Computed values

K2CdCl2Br2 (I4/mmm) / LDA+U / conduction-band effective mass 0.42 m_e
Al₂SSe₂ (I4₁md), -3.6% strain along [110], no Poisson relaxation / PBEsol / hole conductivity effective mass (directional harmonic mean) 0.505 m_e / strain energy Es 4.911 meV atom⁻¹ / uniaxial stress σ (positive in tension) -1.486 GPa
Sc₃BiSeO₅ (P2₁/m) / HSE06 / calculated energy gap 2.84 eV
LaFeGa₃ (I4mm) / PBEsol+DMFT / largest long-lived d-shell local moment in the paramagnetic state 1.864 μB / max. d-shell μ_inst 2.318 μB / quasiparticle mass enhancement factor m*/mb 3.123
LaYAl₂ (Amm2) / HSE06 / density of states within about 0.2 eV of the Fermi energy 0.691 states/eV per atom / Fermi velocity averaged over the Fermi surface 4.366 10⁵ m/s
Al2Ga2BP5 (R3m), R3m order with 0% unlike pairs / r²SCAN / formation energy -0.44 eV atom⁻¹
WMoSSe₃ (Pm) / rev-vdW-DF2 (remark: doubtful) / conduction-band effective mass 0.66 m_e
NaBiHf₂O₆ (C2/m) / MACE-MPA-0 (machine-learned potential) / lowest ω_opt(Γ) (< 0 if imaginary) -25.39 cm-1
Gd2TaNbO8 (P2) / r²SCAN / net spin moment 1.17 μB/atom
CrPt₂Cu (P4/mmm) / PBEsol / net spin moment 0.00 μB/atom
MnNi5Ga6 (Immm), -2% biaxial strain in the (001) plane / PBEsol (remark: not the ground state) / largest Ga–ligand distance in the first coordination shell 2.971 Å / (001) out-of-plane strain 1.859 %
Mg₄RhPd₂Ag (R3̄m), biaxial ε∥ = +3%, (112̄0) plane / PBEsol / density of states within about 0.2 eV of the Fermi energy 0.416 states/eV per atom / strain energy Es 13.76 meV atom⁻¹ / mean biaxial stress (tension positive) 4.376 GPa
ZnPbSeTe (P3m1), lattice parameters set to ZnHgSeTe values / PBEsol (remark: doubtful: the gap is so narrow that the bands may be crossed or inverted) / calculated energy gap 0.09 eV
PuTe (Pm-3m) / BLYP / net spin moment 2.99 μB/atom
Mo₃Pt₁₂Al (P4/mmm) / optB88-vdW / net spin moment 0.27 μB/atom
Cd₃HgS₃Se (P4/mmm) / PET-MAD-S 1.6 (machine-learned potential) / lowest ω_opt(Γ) (< 0 if imaginary) 44.61 cm-1
HfIrNi (Cmcm) / WC / density of states within about 0.2 eV of the Fermi energy 0.716 states/eV per atom
LiBaSr₃B₃N₆ (R3̄m) / PBEsol / calculated energy gap 2.21 eV
MnFe₂Co₄Pt₂ (P3m1) / HSE06 (remark: doubtful: it includes the strain energy of another functional's geometry) / formation energy -0.11 eV atom⁻¹
Si₄Ge₃Sn (Amm2) / GFN1-xTB (tight binding) / atomic volume 23.9 A^3/atom
CsCdGaP₂ (C2/m) / WC / calculated direct band gap 0.442 eV
Rb₅AgO₂Te (P4/mmm) / evGW@r2SCAN / calculated energy gap 3.21 eV
TiAgGa (P6₃/mmc) / r²SCAN / lattice parameter a 4.424 Å / unit-cell parameter c 5.774 Å / crystallographic density Dx 7.649 g/cm³ / mean NN distance 2.665 Å / minimum first-shell distance around Ag 2.554 Å / largest Ag–ligand distance in the first coordination shell 2.934 Å
Mg₂PAs₃ (Cmc2₁) / r²SCAN / transverse elastic wave velocity in the polycrystal 2.559 km/s / Debye temperature ΘD from the average sound velocity 294.6 K